Task: estimate the GGA-PBEsol result for the (001) orthorhombic NbVMo3 surface [Cmcm] (t_film = 6.6 Å).
Answer: DOS near EF (about ±0.2 eV) 1.084 states/eV per atom

Task: estimate the LDA result for the (11-20) surface of Mg4Ag3Sn [R-3m] (9.5 Å film) (remark: doubtful).
Answer: DOS near EF (about ±0.2 eV) 0.359 states/eV per atom

Q: What does r2SCAN+SOC give for the (100) monoclinic Au2CuSn3 surface [C2/m] (t_film = 19.5 Å)?
A: The DOS near EF (about ±0.2 eV) is 0.360 states/eV per atom.

Q: What does r2SCAN-L give for rhombohedral Ta4Mo3 [R-3m]?
A: The DOS near EF (about ±0.2 eV) is 0.786 states/eV per atom.

Q: What does r2SCAN+rVV10 give for tetragonal PtAu3 [P4/mmm]?
A: The DOS near EF (about ±0.2 eV) is 0.380 states/eV per atom and the average Fermi velocity is 8.637 10⁵ m/s.

Q: What does HSE give for cubic double perovskite Ba2YMoO6?
A: The DOS near EF (about ±0.2 eV) is 0.318 states/eV per atom.

Task: estimate the GGA-PBEsol result for rhombohedral KPrS2 [R-3m] (remark: doubtful).
Answer: DOS near EF (about ±0.2 eV) 1.592 states/eV per atom

Q: What does LDA give for the (10-11) hexagonal Ti3Sn surface (t_film = 10.3 Å)?
A: The DOS near EF (about ±0.2 eV) is 1.394 states/eV per atom.